Zr3Pd2Cu in Cmmm | r2SCAN | formation energy: -0.4 eV/atom
MnFe2B4 in Immm | MACE-MPA-0 (machine-learned potential) | formation energy: -0.4 eV/atom
Hf6GaAs2 in P3 | SOGGA (remark: doubtful: it includes the strain energy of another functional's geometry) | formation energy: -0.7 eV/atom
rock-salt LuBi in Fm-3m | vdW-DF2 | formation energy: -0.7 eV/atom